DFT results

With r2SCAN+rVV10//rev-vdW-DF2, we obtain for the surface reaction Si₂H₆_ads → SiH₃SiH₂_ads + H_ads on Ru(0001) with 5.9 × 10¹⁴ cm⁻² of preadsorbed O (lateral cell area: 1.02 nm²) (remark: the same calculation in rev-vdW-DF2 missed its lab check on clean surfaces' barriers; an adsorbate has partly split) an Ea of the reverse step, with the products adsorbed apart as the reference of 0.03 eV.

With RPBE//rev-vdW-DF2, we obtain for HCOOH* → HCO* + OH* on Mo(110) precovered with 5.3 Br atoms/nm² (lateral cell area: 1.12 nm²) (remark: the layer rearranges into a higher form than its reference, and a lower one may exist) an Ea of the reverse step, with the products adsorbed apart as the reference of 1.50 eV and a change in transition-state energy from the clean surface, with both energies relative to the gas of 0.93 eV.

With optB88-vdW//rev-vdW-DF2, we obtain for the reaction Si3H8* → SiH3SiHSiH3* + H* on Si-terminated CoSi2(111) precovered with 6.3 CH2CHCH2 per nm² (lateral cell area: 1.12 nm²) (remark: the same calculation in rev-vdW-DF2 missed its lab check on clean surfaces' barriers; the surface itself rearranges; an adsorbed state may be short-lived; the search may have missed a lower arrangement of the layer; the barrier may be too low, as DFT didn't follow the whole path) an Ea of the reverse step, with the products adsorbed apart as the reference of 0.86 eV.

With rev-vdW-DF2, we obtain for the decomposition of *CCHC to *CHC and *C on O-modified Rh(111) (O adatom coverage 13.9 nm⁻²) (lateral cell area: 1.01 nm²) (remark: this method missed its lab check on clean surfaces' barriers; an adsorbed atom has sunk below the surface; the saddle has no imaginary mode on a rigid slab; the surface itself rearranges; the layer rearranges into a higher form than its reference, and a lower one may exist; the barrier may be too low, as DFT didn't follow the whole path) an Ea of the reverse step, with the products adsorbed apart as the reference of 2.35 eV.

Calculations on the elementary step C₂H₂* → CHC* + H* on the Al-terminated (001) surface of θ-phase CuAl₂ at a preadsorbed O coverage of 13.7 nm⁻² (lateral cell area: 1.46 nm²) with optB88-vdW//rev-vdW-DF2 (remark: the same calculation in rev-vdW-DF2 missed its lab check on clean surfaces' barriers; the surface itself rearranges; the layer rearranges into a lower form than its reference; the layer has a lower arrangement that the search missed; counts from the reactant's rearranged layer; may include a further rebuilding of the surface) yield an Ea of the reverse step, with the products adsorbed apart as the reference of 2.36 eV.

With optB88-vdW//rev-vdW-DF2, we obtain for the dissociation of adsorbed Co(CH₂CHCH₂)(CO)₃ into adsorbed Co(CH₂CHCH)(CO)₃ and H on Co/Si-terminated CoSi(100) at a preadsorbed Si coverage of 14.1 nm⁻² (lateral cell area: 1.56 nm²) (remark: the same calculation in rev-vdW-DF2 missed its lab check on clean surfaces' barriers; the surface itself rearranges; an adsorbed state may be short-lived) an Ea of the reverse step, with the products adsorbed apart as the reference of 1.78 eV.

With r2SCAN+rVV10//rev-vdW-DF2, we obtain for the formation of Cl* and H* from HCl* on Si-terminated tetragonal MoSi₂(112) precovered with 9.7 × 10¹⁴ N atoms/cm² (lateral cell area: 1.24 nm²) (remark: the same calculation in rev-vdW-DF2 missed its lab check on clean surfaces' barriers; the surface itself rearranges; the layer rearranges into a lower form than its reference; the layer has a lower arrangement that the search missed; the barrier may be too high, as the path starts above the reactants' lowest state; may include a further rebuilding of the surface) an Ea of the reverse step, with the products adsorbed apart as the reference of 2.84 eV.

Calculations on the reaction Ni(CH2CHCH2)(Cp)* → Ni(cyclo[CCHCHCHCH])(CH2CHCH2)* + H* on Al/Ni-terminated NiAl(110) precovered with 12.8 Al per nm² (0.94 nm² cell) with rev-vdW-DF2 (remark: this method missed its lab check on clean surfaces' barriers; the surface itself rearranges; an adsorbed state may be short-lived) yield an Ea of the reverse step, with the products adsorbed apart as the reference of 2.30 eV.

With RPBE//rev-vdW-DF2, we obtain for the fragmentation of adsorbed SiH₃Cl into adsorbed SiH₂Cl and one hydrogen adatom on the Si-terminated (111) face of C54 TiSi₂ precovered with titanium at an areal density of 17.6 atoms/nm² (lateral cell area: 1.36 nm²) (remark: the program warned about an electronic state; an adsorbed state may be short-lived; the path may rise further; only an estimate, as no saddle converged; a reactant or product has no intact minimum; further bonds break past the saddle) an Ea of the reverse step, with the products adsorbed apart as the reference of 2.69 eV.

With RPBE//rev-vdW-DF2, we obtain for the reaction SiH4* → SiH3* + H* on Ni/Si-terminated NiSi(111) precovered with 1.9 acac per nm² (1.54 nm² cell, acac: acetylacetonate) an Ea of the reverse step, with the products adsorbed apart as the reference of 1.33 eV and an Ea,app (from the gas-phase reactant) of 0.57 eV.